Calculated properties

Formula; Space group; System; Functional; Remark; Result
a-Ga-Zn-O (cation ratio Ga:Zn = 1:1); -; "O atom (bonded to 2 Ga and 1 Zn; 2.47 Å from the defect) at interstitial H (charge -1; as a hydroxyl; nearest metals Zn at 2.2 Å, Ga at 2.5 Å, Zn at 2.5 Å, Zn at 2.7 Å and Ga at 3.0 Å)"; DFT (r2SCAN); "not checked against measurements; a learned potential made the glass; metals trap two of the electrons; without the cell's charged background, about 0.2 eV higher per unit of positive charge; with the core hole its sign may differ"; "O 1s binding energy shift without final-state effects, relative to the O average in the defect-free film -0.06 eV; initial-state O 1s core-level binding energy shift relative to the same atom in the defect-free structure -0.12 eV"
(CH3)2NNH2 adsorbed on Ir(111) precovered with 7.8 NH per nm²; -; 1.03 nm² cell; r2SCAN+rVV10//rev-vdW-DF2; "the same calculation in rev-vdW-DF2 missed its lab check on clean surfaces; the layer has a lower arrangement that the search missed; it binds differently on the clean surface"; change in E_ads with respect to the pristine surface (positive = less strongly bound) 1.33 eV
elementary step SiHCl3* → SiCl3* + H* on the F-precovered (5.1 per nm²) Si-terminated IrSi(011) surface, axes b < a < c; -; A = 1.57 nm²; RPBE//rev-vdW-DF2; the reactant is unbound in this method, so this means little; forward activation barrier from the adsorbed reactant 0.56 eV
GaSb; No. 216; under uniaxial compression along [111], all other stress components relaxed; DFT (r2SCAN); -; "true compressive stress at 12% compression 11.7 GPa; true compressive stress at 14% compression 13.6 GPa"
wurtzite GaN; -; substitutional lead impurity at the gallium site (Pb(Ga)), charge 0, spin 1/2, about C3v symmetry, nucleus: Ga with 4 N at 1.92 to 1.96 Å, 3.96 Å from the atom with the most spin, mean of 6 alike; hybrid DFT (HSE06); -; "atomic spin population (Voronoi partitioning) 0.000 electrons; s-projected spin magnetization within the atom's PAW sphere -0.001 electrons; p-projected spin magnetization within the atom's PAW sphere -0.001 electrons"
β-SiC; -; silicon vacancy complexed with a substitutional phosphorus impurity at the silicon site (V(Si)–P(Si)), 3C phase, -1 charge state, spin-1 state, near-Cs symmetry; hybrid DFT (HSE06); -; "total spin population on the C atoms 1.92 electrons; total spin population on the P atoms 0.00 electrons; total spin population on the Si atoms 0.08 electrons"
Si vacancy near the SiO2/relaxed Si0.5Ge0.5(001) interface; -; in Si0.5Ge0.5, 3.3 Å off interface 2, site with 2 Ge and 2 Si bonds, EF − E_VBM(Si0.5Ge0.5) = 0, Si as reservoir; DFT (r2SCAN); "one site in one model; not checked against measurements"; formation energy for a defect charge of +1 3.52 eV
amorphous Ga-Zn oxide (Ga:Zn = 2:1); -; "Ga atom (bonded to 4 O; to 5 O without the defect; 3.70 Å from the defect) at interstitial H (charge +1; as a hydroxyl; nearest metals Ga at 2.4 Å, Ga at 2.5 Å, Zn at 2.5 Å, Ga at 2.6 Å and Ga at 3.4 Å)"; LAK on r2SCAN geometries; "such values missed their lab check; a learned potential made the glass; includes a lasting rearrangement of the glass"; ⁷¹Ga QCC (C_Q) 19.6 MHz
reaction Ru(chd)(CO)3* → Ru(cyclo[CH2CHCHCHCHCH])(CO)3* + H* on Al-terminated RuAl(100) precovered with 6.2 CH3 per nm²; -; 1.61 nm² cell, chd: 1,3-cyclohexadiene; harmonic transition-state theory on RPBE//rev-vdW-DF2; "the barrier may be too high, as the path starts above the reactants' lowest state; may be too fast, as any rise to the separated fragments isn't counted; the reactant is unbound in this method, so this means little"; "log10 of the rate constant of the forward reaction in s⁻¹ at 200 °C -34.1; log10 of the rate constant of the forward reaction in s⁻¹ at 300 °C -26.2; log10 of the rate constant of the forward reaction in s⁻¹ at 400 °C -20.7"
Al2SbAs; No. 115; substitutional bismuth impurity at the arsenic site (Bi(As)), ordered structure, atoms exchanged with the bulk elements; rev-vdW-DF2 with HSE06 band edges; not checked against measurements; "defect formation energy with EF halfway between the VBM and CBM 1.26 eV; ground-state defect charge for EF − EV = Eg/2 0.00 e"
HfZrO4; No. 7; oxygen vacancy complexed with a substitutional yttrium impurity at the zirconium site (V(O)–Y(Zr)), polar orthorhombic phase, Hf and Zr in alternate (001) planes, charge +2, spin 1/2, on the O site with 1 Hf and 2 Zr at a mean 2.11 Å, about C1 symmetry, nucleus: Hf with 7 O at 2.05 to 2.22 Å, 2.14 Å from the atom with the most spin; r2SCAN on HSE06 geometries; the isotropic part lacks core polarization; "isotropic hyperfine coupling constant of ¹⁷⁷Hf -21.3 MHz; ¹⁷⁷Hf anisotropic hyperfine parameter b (A∥ = a + 2b) 0.60 MHz"
the reaction SiCl3N(CH3)2* → SiCl2N(CH3)2* + Cl* on Si/Ti-terminated Ti5Si3(0001); -; -; optB88-vdW//rev-vdW-DF2; "the same calculation in rev-vdW-DF2 missed its lab check; the program warned about an electronic state; the saddle is mainly another motion than the bond's breaking"; "forward activation barrier from the adsorbed reactant 0.07 eV; transition-state energy relative to the gas-phase reactant -1.09 eV"
the aqueous cleavage of the Sn-O bond of SnF3-OSn(OH)3 (a cluster model of SnO2) by HF with H3O⁺; -; 3 further explicit waters, etchant at 1 mol/L, its parts already together, a path on which the metal first binds the new group; PBE0-D3(BJ)/SMD//B3LYP-D4; "this method missed its lab check; a structure keeps a stray imaginary mode; includes the metal's uptake of water; the metal may hold too few waters; forms with a further bridge, which can be much lower, were left out"; Gibbs free energy of the product complex relative to the separated reactants at 25 °C -152.7 kJ/mol
Al(CH3)3(a) → Al(CH3)2(a) + CH3(a) on Al-terminated Al3Ti(110) with 3.6 adsorbed CH3CH(CH3)O per nm²; -; A = 1.4 nm²; harmonic transition-state theory on r2SCAN+rVV10//rev-vdW-DF2; "the same calculation in rev-vdW-DF2 missed its lab check on clean surfaces' barriers; the saddle has no imaginary mode on a rigid slab; the layer rearranges into a higher form than its reference, and a lower one may exist"; log₁₀ of the reaction probability per gas-surface collision at 300 °C, without blocking by the layer -7.8
amorphous InGaZnO4 with 6.9 OH groups/nm²; -; "Cl atom (in Cl2HHfO; bonded to Hf; accepting an H bond from O; one of 2 alike) of the adsorbed product of the step O-HfCl3* + H2O → O-HfCl2(OH)* + HCl (earlier: HfCl4 binds at O-H and loses Cl as HCl), coverage 0.86 × 10¹⁴ cm⁻²"; r2SCAN ΔSCF on r2SCAN+rVV10 geometries; "not checked against measurements; one small patch, and a learned potential made the glass; the surface is metastable, as it has a lower form; the product may have lower forms"; "Cl 2p3/2 core-electron binding energy shift (ΔCEBE) relative to Cl bound to Hf in an isolated HfCl4 molecule -3.56 eV; Cl 2p3/2 CLS in the initial-state approximation, relative to Cl bonded to Hf in isolated HfCl4 molecules -2.49 eV; Cl 2p3/2 BE shift due to final-state effects, referenced to Cl bound to Hf in HfCl4 vapor -1.07 eV"
CH3CH(CH3)NH on the mixed cobalt/silicon-terminated CoSi2 (110) surface; -; -; r2SCAN+rVV10//rev-vdW-DF2; the same calculation in rev-vdW-DF2 missed its lab check; formation energy E_f with respect to gaseous CH4, NH3 and H2 0.77 eV
substitutionally V-doped HfS2 (P-3m1, 2.08% of Hf sites, 3.1×10²⁰ cm⁻³); -; neutral dopants periodically arranged in the layered bulk, cell fixed to the undoped r2SCAN+rVV10 one, spin-orbit interaction omitted; LAK on r2SCAN+rVV10 geometries; "not checked against measurements; one dopant per cell can't show mixed charge states"; number of free carriers per dopant atom in the host bands 0.00
gaseous CH2=CHCN; -; name: acrylonitrile; G0W0@ωB97X-D3(BJ)//ωB97X-D3(BJ); -; binding energy of occupied level 7 counted down from the HOMO, degenerate levels counted once 18.3 eV
InAs; No. 216; biaxial tension, εxx = εyy, σzz = 0, z ⊥ (110); DFT (r2SCAN); -; "dilatation (V − V0)/V0 at ε_biaxial = 12% 19.2 %; dilatation (V − V0)/V0 at ε_biaxial = 14% 22.9 %; dilatation (V − V0)/V0 at ε_biaxial = 16% 26.8 %; dilatation (V − V0)/V0 at ε_biaxial = 18% 30.6 %; dilatation (V − V0)/V0 at ε_biaxial = 20% 34.4 %; dilatation (V − V0)/V0 at ε_biaxial = 22% 38.3 %"
m-phase HfO2(001) on an amorphous SiO2 layer; -; "O atom (bonded to 1 Al at 1.81 Å and 2 Hf at 2.16 to 2.33 Å; bonded to the added Al; 1.9 Å into the monoclinic HfO2 from the interface) at an O vacancy with 2 Al in place of 2 Hf beside it (charge 0; 1.3 Å into the monoclinic HfO2 from the interface) in a stack"; PBEsol ΔSCF on HSE06 geometries; "atoms' shifts narrowly missed their lab check; one small model of the interface"; "defect-induced shift in the O 1s binding energy of the same atom -0.10 eV; initial-state term of ΔEB(O 1s) relative to the same atom in the defect-free model -0.23 eV; final-state (screening) contribution to the O 1s binding energy shift relative to the same atom in the defect-free structure 0.13 eV"
F⁻-induced scission of the Si-Br bond of the halogen-etched Si model cluster Si(SiH3)3-Br in water; -; no additional explicit H2O molecules, 1 mol/L etchant, direct route without an adduct; r2SCAN-D4/SMD//B3LYP-D4; "this method missed its lab check; with so few waters the separated reactants lie too high, so the etchant seems too reactive"; "ΔG(separated reactants → reactant complex) at 25 °C 15.1 kJ/mol; Gibbs free energy of the product complex relative to the separated reactants at 25 °C -118.7 kJ/mol"
SiF4 adsorbed on hydroxylated bixbyite In2O3(111) with 3.4 × 10¹⁴ bridging OH per cm²; -; associative (non-dissociative) adsorption at 0.56 nm⁻²; rev-vdW-DF2//r2SCAN+rVV10; not checked against measurements; E_ads (negative for stable adsorption) -1.26 eV
free-standing HfO2 slab (parent phase: antipolar orthorhombic Pbca, orientation: (211), cation layers: 5); -; top and bottom surfaces each with 4 O swapped for as many NH per 89 Å², Miller indices of the 10.0 × 5.2 × 5.0 Å cell; r2SCAN+rVV10; not checked against measurements; "in-plane surface stress τ in the direction of the 7.25 Å cell vector (positive in tension) 3.59 N/m; surface stress ⊥ 7.25 Å cell edge (+ tensile, − compressive) 2.93 N/m; shear surface stress along the 7.25 Å cell edge (absolute value) 0.08 N/m"
alpha-Al2O3; -; substitutional rhodium impurity at the aluminum site (Rh(Al)), charge +2, spin 1, about C1 symmetry, nucleus: Al with 6 O at 1.81 to 2.03 Å, 2.88 Å from the atom with the most spin; r2SCAN on HSE06 geometries; the isotropic part lacks core polarization; "isotropic hyperfine parameter a for ²⁷Al 4.87 MHz; axial part b of the aluminum-27 hyperfine interaction (A∥ = A_iso + 2b) 1.10 MHz"
gas-phase ion-pair formation e⁻ + ScH(NEtMe)2 → ScH(NEtMe)⁻ (rearranged) + NEtMe⁺ (rearranged) + e⁻; -; -; ωB97M-V//ωB97X-D3(BJ); not checked against measurements; reaction threshold energy from thermochemistry at 0 K 8.39 eV
Al(CH3O) adsorbed on Al-terminated D023-ZrAl3(110); -; -; RPBE//rev-vdW-DF2; the same calculation in rev-vdW-DF2 missed its lab check; ΔEf [Al(s), CH4(g), H2O(g), H2(g) reference] 0.48 eV
CoSi; No. 198; freestanding 1.75 nm thick membrane with (100) surface orientation, made, film of 32 atomic layers, two mixed Co/Si surfaces cut 0.87 Å above the underlying Co/Si layer, top surface covered with an ordered nitrogen adlayer of 5.2 atoms nm⁻²; DFT (r2SCAN); magnetic here, unlike the bulk, perhaps spuriously; "z(N) − z(highest film atom) 0.52 Å; shortest N(ads)–Si interatomic distance 1.71 Å; shortest N(ads)–Co interatomic distance 2.07 Å"
amorphous In-Ga oxide (In:Ga = 1:2); -; "O atom (neighbours Ga at 1.85 Å (which has 4 O), Ga at 1.86 Å (4 O), Ga at 1.96 Å (5 O); 3.0 Å from the defect) at an O vacancy (charge +2; the missing O was bonded to 3 Ga; nearest metals Ga at 2.2 Å, Ga at 2.6 Å, Ga at 2.6 Å, Ga at 3.1 Å and Ga at 3.2 Å)"; LAK with a full core hole on r2SCAN geometries; "such values missed their lab check; a learned potential made the glass; includes a lasting rearrangement of the glass"; "chemical shift of the O K absorption edge onset vs. the same atom with the defect absent -0.39 eV; defect-induced shift of the same atom's O K-edge absorption centroid 0.03 eV"
hexagonal La2O3; No. 164; hydrogen in an interstitial position complexed with a substitutional yttrium impurity at the lanthanum site (H(i)–Y(La)), C1 geometry, q = +1; PBEsol at r2SCAN's lattice; -; "H–O bond length at the defect 1.000 Å; H···O distance from the defect H atom to the nearest acceptor it points toward 1.857 Å"
bare W(110) slab; -; C atom (bonded to 3 C, and to W of the surface) of intact adsorbed Pt(MeCp)Me3, coverage 0.88 × 10¹⁴ cm⁻²; PBEsol ΔSCF on r2SCAN+rVV10 geometries; "not checked against measurements; partly dissociated, with a bond stretched by over 18%; at best metastable, as a reacted form is lower"; core-level C 1s binding-energy shift (relative to C bonded to 3 C and Pt in gaseous Pt(MeCp)Me3, after adding the adsorbate-free surface's work function) -1.00 eV
amorphous In-Ga-Zn-O (In:Ga:Zn = 5:1:3); -; "Zn atom (bonded to 5 O; 3.78 Å from the defect) at two interstitial H from a split H2 (charge 0; as one H on metal and a hydroxyl; the metals nearest to either H are Zn at 1.7 Å, Zn at 2.0 Å, In at 2.5 Å, In at 2.6 Å and In at 2.6 Å)"; DFT (r2SCAN); "not checked against measurements; a learned potential made the glass; with the core hole its sign may differ"; "Zn 1s binding energy shift without final-state effects, relative to the Zn average in the defect-free film -0.28 eV; initial-state Zn 1s core-level binding energy shift relative to the same atom in the defect-free structure -0.13 eV"
arsenic-doped γ-InSe, R3m, with As substituting for 6.25% of the Se atoms (1.1×10²¹ /cm³); -; bulk, neutral dopants in a periodic supercell, site with 3 In neighbors below the layer midplane (along z), pristine r2SCAN+rVV10 lattice constants, 3m site symmetry, SOC neglected; r2SCAN on r2SCAN+rVV10 geometries; "the same calculation in HSE06 missed its lab check; another form is close in energy, and other methods may prefer it"; "increase in the optical gap ΔEg,opt (undoped host, rigid bands, equal hole density) 0.889 eV; rigid-band optical mass of the undoped host at the same hole density 0.668 m0; unscreened plasmon energy of the undoped host at matched hole density in the rigid-band approximation (RBA) 1.48 eV"